Computed values

Ni3S4V in P-43m, no. 215 by r²SCAN => nickel electric field gradient (V_zz) 1.95 ×10²¹ V/m², Ni-site field-gradient asymmetry parameter 0.00, magnitude of e²qQ/h at the Ni site 7.63 MHz, maximum nickel nuclear quadrupole resonance (NQR) frequency 3.82 MHz, vanadium electric field gradient (V_zz) 0.00 ×10²¹ V/m², sulfur electric field gradient (V_zz) -5.52 ×10²¹ V/m²
Pd2SrZn4 in P42/mnm, no. 136 by r²SCAN => strontium electric field gradient (V_zz) -4.24 ×10²¹ V/m², Sr-site field-gradient asymmetry parameter 0.81, magnitude of e²qQ/h at the Sr site 31.3 MHz, maximum strontium nuclear quadrupole resonance (NQR) frequency 4.92 MHz, palladium electric field gradient (V_zz) 12.1 ×10²¹ V/m², Pd-site field-gradient asymmetry parameter 0.30
La5Rh2Sb in I4/mcm, no. 140 by r²SCAN => rhodium electric field gradient (V_zz) -1.74 ×10²¹ V/m², Rh-site field-gradient asymmetry parameter 0.30, antimony electric field gradient (V_zz) -1.19 ×10²¹ V/m², Sb-site field-gradient asymmetry parameter 0.00, magnitude of e²qQ/h at the Sb site 15.6 MHz, maximum antimony nuclear quadrupole resonance (NQR) frequency 4.67 MHz
CuIn2Mg in P4mm, no. 99 by r²SCAN => magnesium electric field gradient (V_zz) 0.64 ×10²¹ V/m², Mg-site field-gradient asymmetry parameter 0.00, magnitude of e²qQ/h at the Mg site 3.07 MHz, maximum magnesium nuclear quadrupole resonance (NQR) frequency 0.921 MHz, copper electric field gradient (V_zz) 0.04 ×10²¹ V/m², Cu-site field-gradient asymmetry parameter 0.00
Cu7Sn in Fm-3m, no. 225 by r²SCAN => tin electric field gradient (V_zz) 0.00 ×10²¹ V/m²
MnTe6Ti3 in R-3, no. 148 by r²SCAN => manganese electric field gradient (V_zz) -1.90 ×10²¹ V/m², Mn-site field-gradient asymmetry parameter 0.00, magnitude of e²qQ/h at the Mn site 15.1 MHz, maximum manganese nuclear quadrupole resonance (NQR) frequency 4.54 MHz, tellurium electric field gradient (V_zz) 7.33 ×10²¹ V/m², Te-site field-gradient asymmetry parameter 0.67
In5NiY in P4/mmm, no. 123 by r²SCAN => yttrium electric field gradient (V_zz) 0.23 ×10²¹ V/m², Y-site field-gradient asymmetry parameter 0.00, nickel electric field gradient (V_zz) -0.50 ×10²¹ V/m², Ni-site field-gradient asymmetry parameter 0.00, magnitude of e²qQ/h at the Ni site 1.97 MHz, maximum nickel nuclear quadrupole resonance (NQR) frequency 0.986 MHz
Hg2Li2O6Te in C2/m, no. 12 by r²SCAN => lithium electric field gradient (V_zz) 0.132 ×10²¹ V/m², Li-site field-gradient asymmetry parameter 0.02, magnitude of e²qQ/h at the Li site 0.128 MHz, maximum lithium nuclear quadrupole resonance (NQR) frequency 0.064 MHz, tellurium electric field gradient (V_zz) -22.7 ×10²¹ V/m², Te-site field-gradient asymmetry parameter 0.03
ordered Pd2Sb0.5P0.5 in Cmc21, no. 36 by r²SCAN => antimony electric field gradient (V_zz) -7.30 ×10²¹ V/m², Sb-site field-gradient asymmetry parameter 0.03, magnitude of e²qQ/h at the Sb site 95.8 MHz, maximum antimony nuclear quadrupole resonance (NQR) frequency 28.7 MHz, phosphorus electric field gradient (V_zz) -2.48 ×10²¹ V/m², P-site field-gradient asymmetry parameter 0.71
Cr3GeN in Cmcm by r²SCAN => germanium electric field gradient (V_zz) 9.17 ×10²¹ V/m², Ge-site field-gradient asymmetry parameter 0.31, magnitude of e²qQ/h at the Ge site 43.5 MHz, maximum germanium nuclear quadrupole resonance (NQR) frequency 7.19 MHz, nitrogen electric field gradient (V_zz) -1.19 ×10²¹ V/m², N-site field-gradient asymmetry parameter 0.03
KTlV2O6 in C2/c by r²SCAN => vanadium electric field gradient (V_zz) -3.99 ×10²¹ V/m², V-site field-gradient asymmetry parameter 0.81, magnitude of e²qQ/h at the V site 5.02 MHz, maximum vanadium nuclear quadrupole resonance (NQR) frequency 1.00 MHz
Ge3SiSr2Zn4 in P-4m2, no. 115 by r²SCAN => strontium electric field gradient (V_zz) 2.07 ×10²¹ V/m², Sr-site field-gradient asymmetry parameter 0.13, magnitude of e²qQ/h at the Sr site 15.3 MHz, maximum strontium nuclear quadrupole resonance (NQR) frequency 2.54 MHz, silicon electric field gradient (V_zz) -4.94 ×10²¹ V/m², Si-site field-gradient asymmetry parameter 0.00
CuMgRbSe2 in Cmme, no. 67 by r²SCAN+rVV10 => selenium electric field gradient (V_zz) 5.74 ×10²¹ V/m², Se-site field-gradient asymmetry parameter 0.79
CuNdS2 in P21/c, no. 14 by r²SCAN => copper electric field gradient (V_zz) 1.68 ×10²¹ V/m², Cu-site field-gradient asymmetry parameter 0.40, magnitude of e²qQ/h at the Cu site 8.94 MHz, maximum copper nuclear quadrupole resonance (NQR) frequency 4.58 MHz
zirconium chloride (ZrCl4) in Pca21, no. 29 by r²SCAN+rVV10 => zirconium electric field gradient (V_zz) -3.51 ×10²¹ V/m², Zr-site field-gradient asymmetry parameter 0.33, magnitude of e²qQ/h at the Zr site 15.0 MHz, maximum zirconium nuclear quadrupole resonance (NQR) frequency 4.40 MHz
OS2Tm2 in P21/c, no. 14 by r²SCAN => oxygen electric field gradient (V_zz) -1.08 ×10²¹ V/m², O-site field-gradient asymmetry parameter 0.42, magnitude of e²qQ/h at the O site 0.670 MHz, maximum oxygen nuclear quadrupole resonance (NQR) frequency 0.195 MHz
Mg2SrY in P4/mmm, no. 123 by r²SCAN => strontium electric field gradient (V_zz) 5.12 ×10²¹ V/m², Sr-site field-gradient asymmetry parameter 0.00, magnitude of e²qQ/h at the Sr site 37.8 MHz, maximum strontium nuclear quadrupole resonance (NQR) frequency 6.29 MHz, yttrium electric field gradient (V_zz) -1.95 ×10²¹ V/m², Y-site field-gradient asymmetry parameter 0.00
AsHoPt in P63/mmc, no. 194 by r²SCAN => arsenic electric field gradient (V_zz) -9.44 ×10²¹ V/m², As-site field-gradient asymmetry parameter 0.00, magnitude of e²qQ/h at the As site 71.0 MHz, maximum arsenic nuclear quadrupole resonance (NQR) frequency 35.5 MHz
AsI6K2Li in R-3, no. 148 by r²SCAN+rVV10 => iodine electric field gradient (V_zz) 48.6 ×10²¹ V/m², I-site field-gradient asymmetry parameter 0.02, magnitude of e²qQ/h at the I site 808 MHz, maximum iodine nuclear quadrupole resonance (NQR) frequency 242 MHz
CO3Rb in C2/c, no. 15 by r²SCAN => carbon electric field gradient (V_zz) -2.93 ×10²¹ V/m², C-site field-gradient asymmetry parameter 0.54
MoSiZr in Pmmn, no. 59 by r²SCAN => zirconium electric field gradient (V_zz) 5.08 ×10²¹ V/m², Zr-site field-gradient asymmetry parameter 0.56, magnitude of e²qQ/h at the Zr site 21.6 MHz, maximum zirconium nuclear quadrupole resonance (NQR) frequency 6.15 MHz, molybdenum electric field gradient (V_zz) -5.74 ×10²¹ V/m², Mo-site field-gradient asymmetry parameter 0.50
C9H3FMn2O6 in C2/c by r²SCAN+rVV10 => manganese electric field gradient (V_zz) -4.86 ×10²¹ V/m², Mn-site field-gradient asymmetry parameter 0.63, magnitude of e²qQ/h at the Mn site 38.8 MHz, maximum manganese nuclear quadrupole resonance (NQR) frequency 10.9 MHz, fluorine electric field gradient (V_zz) 2.32 ×10²¹ V/m², F-site field-gradient asymmetry parameter 0.24
ordered V3Ge0.5Si0.5 in Pm-3, no. 200 by r²SCAN => vanadium electric field gradient (V_zz) 2.11 ×10²¹ V/m², V-site field-gradient asymmetry parameter 0.99, magnitude of e²qQ/h at the V site 2.66 MHz, maximum vanadium nuclear quadrupole resonance (NQR) frequency 0.510 MHz, germanium electric field gradient (V_zz) 0.00 ×10²¹ V/m², silicon electric field gradient (V_zz) 0.00 ×10²¹ V/m²
AsLi2RbSe4 in I-42m, no. 121 by r²SCAN+rVV10 => selenium electric field gradient (V_zz) 51.9 ×10²¹ V/m², Se-site field-gradient asymmetry parameter 0.17
YGaSi in I41md by r²SCAN => yttrium electric field gradient (V_zz) -0.47 ×10²¹ V/m², Y-site field-gradient asymmetry parameter 0.80, gallium electric field gradient (V_zz) -1.06 ×10²¹ V/m², Ga-site field-gradient asymmetry parameter 0.87, magnitude of e²qQ/h at the Ga site 4.39 MHz, maximum gallium nuclear quadrupole resonance (NQR) frequency 2.45 MHz
CaO2Zn in P3121, no. 152 by r²SCAN => calcium electric field gradient (V_zz) 4.13 ×10²¹ V/m², Ca-site field-gradient asymmetry parameter 0.65, magnitude of e²qQ/h at the Ca site 4.07 MHz, maximum calcium nuclear quadrupole resonance (NQR) frequency 0.834 MHz, zinc electric field gradient (V_zz) -5.47 ×10²¹ V/m², Zn-site field-gradient asymmetry parameter 0.64
Al3CoY2 in R-3m, no. 166 by r²SCAN => aluminum electric field gradient (V_zz) -1.54 ×10²¹ V/m², Al-site field-gradient asymmetry parameter 0.91, magnitude of e²qQ/h at the Al site 5.47 MHz, maximum aluminum nuclear quadrupole resonance (NQR) frequency 1.47 MHz
BaB12H12 in P31c by r²SCAN => barium electric field gradient (V_zz) -2.33 ×10²¹ V/m², Ba-site field-gradient asymmetry parameter 0.00, magnitude of e²qQ/h at the Ba site 13.3 MHz, maximum barium nuclear quadrupole resonance (NQR) frequency 6.65 MHz
IrSbSc4 in P21/m, no. 11 by r²SCAN => antimony electric field gradient (V_zz) 15.7 ×10²¹ V/m², Sb-site field-gradient asymmetry parameter 0.21, magnitude of e²qQ/h at the Sb site 206 MHz, maximum antimony nuclear quadrupole resonance (NQR) frequency 61.2 MHz
BaSb in Pbca, no. 61 by r²SCAN+rVV10 => barium electric field gradient (V_zz) 8.02 ×10²¹ V/m², Ba-site field-gradient asymmetry parameter 0.34, magnitude of e²qQ/h at the Ba site 45.8 MHz, maximum barium nuclear quadrupole resonance (NQR) frequency 23.3 MHz, antimony electric field gradient (V_zz) 42.1 ×10²¹ V/m², Sb-site field-gradient asymmetry parameter 0.08
Co2Ge2Sc in I4/mmm, no. 139 by r²SCAN => scandium electric field gradient (V_zz) -0.96 ×10²¹ V/m², Sc-site field-gradient asymmetry parameter 0.00, magnitude of e²qQ/h at the Sc site 5.10 MHz, maximum scandium nuclear quadrupole resonance (NQR) frequency 1.09 MHz, cobalt electric field gradient (V_zz) -1.48 ×10²¹ V/m², Co-site field-gradient asymmetry parameter 0.00
C16H38Cl2CuN6O8 in P-1, no. 2 by r²SCAN+rVV10 => copper electric field gradient (V_zz) -3.02 ×10²¹ V/m², Cu-site field-gradient asymmetry parameter 0.24, magnitude of e²qQ/h at the Cu site 16.0 MHz, maximum copper nuclear quadrupole resonance (NQR) frequency 8.10 MHz, chlorine electric field gradient (V_zz) -0.50 ×10²¹ V/m², Cl-site field-gradient asymmetry parameter 0.69